orthorhombic ordered Mg0.25Zn0.75O (space group #25), -3% (001) biaxial strain, out-of-plane dimension fixed by rigid-ion Morse (force field) -> E_strained − E_unstrained 21.34 meV atom⁻¹, avg. in-plane stress (+ = tension) -10.42 GPa
trigonal ordered In0.5Ga0.5As0.5Sb0.5 (space group #156), sheared by +1.5% between the [0001] and [1-100] axes by optB88-vdW -> E_strained − E_unstrained 0.413 meV atom⁻¹, shear stress component 0.301 GPa
rhombohedral Co3PtGeSi3 (space group #146), -2.4% isotropic strain within the (0001) plane by DFT-PBE (remark: doubtful) -> E_strained − E_unstrained 13.94 meV atom⁻¹
L21 AuCuZn2, -1% [111] uniaxial strain by SevenNet-l3i5 (machine-learned potential) -> E_strained − E_unstrained 0.285 meV atom⁻¹, applied uniaxial stress (σ > 0 for tension) -0.631 GPa
rhombohedral La3ScO6 (space group #148), -1.5% (11-20) biaxial strain, out-of-plane dimension fixed by PET-OMAD-S (machine-learned potential) -> E_strained − E_unstrained 5.621 meV atom⁻¹, avg. in-plane stress (+ = tension) -3.846 GPa
Ba3SrNb2O9 (space group P-3m1), -1% uniaxial strain along [0001] by PET-MAD-S 1.6 (machine-learned potential) -> E_strained − E_unstrained 0.342 meV atom⁻¹, applied uniaxial stress (σ > 0 for tension) -0.694 GPa
monoclinic CdSnO3 (space group #12), -1% isotropic strain within the (001) plane by DFT (LDA) -> E_strained − E_unstrained 1.359 meV atom⁻¹, avg. in-plane stress (+ = tension) -1.451 GPa
NiV2O6, 2D sheet, biaxial in-plane strain ε = +0.5% by SevenNet-l3i5 (machine-learned potential) -> E_strained − E_unstrained 0.204 meV atom⁻¹, mean normal membrane stress (tension positive) 0.382 N/m
trigonal ordered W0.5Mo0.5Al5 (space group #149), +2% (0001) biaxial strain, out-of-plane dimension fixed by MACE-MPA-0 (machine-learned potential) -> E_strained − E_unstrained 11.52 meV atom⁻¹, avg. in-plane stress (+ = tension) 5.728 GPa
orthorhombic GeSi2O6 (space group #21), +1.5% isotropic strain within the (001) plane by MACE-MPA-0+D3(BJ) (machine-learned potential) -> E_strained − E_unstrained 2.446 meV atom⁻¹, avg. in-plane stress (+ = tension) 1.791 GPa
monoclinic ordered Ge0.3Si0.7 (space group #8), -1.2% [100] uniaxial strain by GFN1-xTB (tight binding) -> E_strained − E_unstrained 1.252 meV atom⁻¹, applied uniaxial stress (σ > 0 for tension) -1.475 GPa
orthorhombic ordered BaZr0.5Ti0.5O3 (space group #25), +0.75% [001] uniaxial strain by rigid-ion Morse (force field) (remark: doubtful) -> E_strained − E_unstrained 0.606 meV atom⁻¹, applied uniaxial stress (σ > 0 for tension) 1.853 GPa
α-quartz-type GaAsO4 (space group #152), -1.6% [11-20] uniaxial strain by SevenNet-0 (machine-learned potential) -> E_strained − E_unstrained 0.503 meV atom⁻¹, applied uniaxial stress (σ > 0 for tension) -0.693 GPa
rhombohedral Zr2TaNb2N5 (space group #160), -0.75% isotropic strain within the (0001) plane by PET-MAD-S 1.6 (machine-learned potential) -> E_strained − E_unstrained 1.260 meV atom⁻¹, avg. in-plane stress (+ = tension) -2.277 GPa
ordered PbS0.5Se0.5, 2D sheet, +1% in-plane uniaxial strain perpendicular to the shortest lattice vector by DFT (LDA) (remark: doubtful: it includes the strain energy of another functional's geometry) -> E_strained − E_unstrained 3.948 meV atom⁻¹
orthorhombic ordered Mg0.5Zn0.5O (space group #46), +0.75% [010] uniaxial strain by MACE-MPA-0 (machine-learned potential) -> E_strained − E_unstrained 0.260 meV atom⁻¹, applied uniaxial stress (σ > 0 for tension) 0.904 GPa
tetragonal HfZr2TaO8 (space group #115), -3% (100) biaxial strain, out-of-plane dimension fixed by PET-OMAD-S (machine-learned potential) -> E_strained − E_unstrained 29.13 meV atom⁻¹, avg. in-plane stress (+ = tension) -15.27 GPa
orthorhombic WMo2N3 (space group #36), -0.75% isotropic strain within the (001) plane by PET-OMAD-S (machine-learned potential) -> E_strained − E_unstrained 2.100 meV atom⁻¹, avg. in-plane stress (+ = tension) -4.629 GPa
CoCuSn2 (space group P-3m1), -2.4% biaxial strain in the (11-20) plane, other dimensions held by PET-OMat-S (machine-learned potential) -> E_strained − E_unstrained 14.83 meV atom⁻¹, avg. in-plane stress (+ = tension) -5.788 GPa
tetragonal ordered Ge0.25Si0.75 (space group #115), +2.4% isotropic strain within the (100) plane by DFT-PBEsol -> E_strained − E_unstrained 13.99 meV atom⁻¹, avg. in-plane stress (+ = tension) 4.414 GPa
CuAu-ordered GaAlN2 (space group P-4m2), -3% uniaxial strain along [001], other dimensions held by DFT-r2SCAN -> E_strained − E_unstrained 9.123 meV atom⁻¹, applied uniaxial stress (σ > 0 for tension) -8.958 GPa
tetragonal BaTiO3 (space group P4mm), -3% uniaxial strain along [001] by DFT-PBE -> E_strained − E_unstrained 2.651 meV atom⁻¹, applied uniaxial stress (σ > 0 for tension) -2.071 GPa
Li2NiMn3O8 (space group R-3m), -1% biaxial strain in the (0001) plane by DFT-HSE06 (remark: not the ground state; doubtful: it includes the strain energy of another functional's geometry) -> E_strained − E_unstrained -2.618 meV atom⁻¹
monoclinic NbTi3O8 (space group #12), +2.4% (100) biaxial strain, out-of-plane dimension fixed by PET-MAD-S 1.6 (machine-learned potential) -> E_strained − E_unstrained 18.53 meV atom⁻¹, avg. in-plane stress (+ = tension) 11.00 GPa